Fe5Ni4 in I4/mmm | r2SCAN | largest atomic moment 2.95 μB | magnetisation 1.94 T | size of the spin polarisation at Fermi level 58 % | lead of parallel spins over the best other order 34 meV per magnetic atom
film of Pt (111) on In4Se3 (010) | r²SCAN+rVV10 (remark: this method failed a lab check: work of separation) | work of separation 1.72 J/m²
interface of InAs with In0.8125Al0.125Ga0.0625As (substrate: InAs(001)) | HSE06 with spin–orbit coupling | electron barrier from the first layer into the second 0.158 eV | hole barrier from the first layer into the second 0.0142 eV | computed first layer's gap 0.300 eV | computed second layer's gap 0.472 eV
film of Bi2In4S9 (100) on cubic ZnS (110) | r²SCAN+rVV10 | work of separation 0.474 J/m² | shortest distance across 2.28 Å | interface dipole -0.499 eV
Fm-3m Al(100) on Pnma YF3(010) | r²SCAN+rVV10 | shortest distance across 2.00 Å | interface dipole 0.880 eV
film of ZrB12 (111) on Ba2PCl (0001) | r²SCAN+rVV10 | shortest distance across 1.89 Å | interface dipole 1.75 eV
SiO2 (110) (I-42d)/BaS (100) interface | r²SCAN+rVV10 with HSE06 band edges | valence offset (film less substrate) -3.41 eV | conduction offset (film less substrate) 1.35 eV
ReSi on Ge(001) | r2SCAN | interface energy 1.54 J/m²
Be on an AlP (110) substrate | r²SCAN with HSE06 band edges (remark: this method failed a lab check: a barrier's change between two contacts on one III–V crystal; this method failed a lab check: a barrier's change between two nitrides or other such compounds on Si or Ge) | electron barrier 0.553 eV | hole barrier 1.70 eV
film of AlF3 (10-11) on MoSe2 (0001) | r²SCAN+rVV10 | work of separation 0.163 J/m² | shortest distance across 3.05 Å | interface dipole 0.212 eV
film of hexagonal Si3N4 (10-10) on tetragonal GeO2 (100), fit 2 | r²SCAN+rVV10 | work of separation 1.12 J/m² | shortest distance across 1.75 Å | interface dipole 2.17 eV
Ni2PdSi in Cmcm | r²SCAN+rVV10 | work of adhesion to Cu(111) by r2SCAN+rVV10 3.57 J/m²